Calculated properties

Rb2Ac2HfS6 (C2/m) | r2SCAN+rVV10 | field gradient Vzz (Hf): -4.10 ×10²¹ V/m² | field gradient's asymmetry (Hf): 0.09 | quadrupole coupling size (Hf): 334 MHz | highest NQR line (Hf): 71.5 MHz
VPd2 (Immm) | r2SCAN | states at the Fermi level per eV per atom of its element (V 3d): 1.09 | states at the Fermi level per eV per atom of its element (Pd 4d): 0.27
Sr4P2O (P2_1/m, no. 11) | r2SCAN+rVV10 shifted to the HSE06 gap | computed onset above band gap: 0.48 eV | onset of direct absorption at 10 per μm: 2.08 eV | direct absorption at 589 nm: 10 per μm | efficiency of an ideal solar cell 0.5 μm thick by direct absorption: 22.6 %
Sr3CuMnO6 (C2/c, no. 15) | r2SCAN+U | energy above hull: 16 meV/atom | density: 5.46 g/cm³
MgCuAl (Cmcm, no. 63) | r2SCAN | states at the Fermi level per eV per atom of its element (Cu 3d): 0.062 | states at the Fermi level per eV per atom of its element (Al 3p): 0.32
BaAg3Ga2 (Cmcm, no. 63) | r2SCAN | electrons per atom (filled shells, Ga 4p): 2.7 | band centre from the Fermi level (filled shells, Ga 4p): -2.98 eV
Fe3Ir3Si2 (R3m) | r2SCAN | magnetic moment: 1.3 μB/atom
dicobalt nitride (Pnnm, no. 58) | r2SCAN | electrons per atom (filled shells, Co 3d): 7.7 | band centre from the Fermi level (filled shells, Co 3d): -2.29 eV | electrons per atom (filled shells, N 2p): 4.2 | band centre from the Fermi level (filled shells, N 2p): -7.26 eV
CrSnF4 (I4_1md, no. 109) | r2SCAN+U | gap slope with pressure: -27.3 meV/GPa | computed gap slope with log volume: 1.74 eV | computed least direct gap slope with log volume: 1.71 eV | log moment slope with log volume: 0.02 | hydrostatic bulk modulus: 63.6 GPa
Bi5Nb3O15 (Pnc2, no. 30) | r2SCAN+rVV10 | electrons per atom (filled shells, Bi 6s): 1.7 | band centre from the valence band top (filled shells, Bi 6s): -8.30 eV | electrons per atom (filled shells, Bi 6p): 1.3 | band centre from the valence band top (filled shells, Bi 6p): -3.56 eV | electrons per atom (filled shells, Nb 4d): 2.5 | band centre from the valence band top (filled shells, Nb 4d): -4.40 eV
NbIrB3 (Cmcm, no. 63) | r2SCAN | mean Bader basin volume (Nb): 11.2 Å³ | mean Bader basin volume (Ir): 14.5 Å³ | mean Bader basin volume (B): 7.4 Å³
Ca6BiO8 (Fm-3m, no. 225) | r2SCAN | colour CIELAB (L*): 40 | colour CIELAB (a*): 0.00 | colour CIELAB (b*): -7 | colour CIELAB (C*): 7
La2Fe2P2N (C2/m, no. 12) | r2SCAN | states at the Fermi level: 0.46 per eV per atom
KBa4U3O12 (Im-3m) | HSE06 | sizes of the largest moments within atomic spheres (U): 0.81 μB
ScTi2Mn9 (R-3m) | r2SCAN | log moment slope with log volume: 1.35 | hydrostatic bulk modulus: 69.3 GPa
Y2IrGe (P2_1/m, no. 11) | r2SCAN | formation energy: -0.9 eV/atom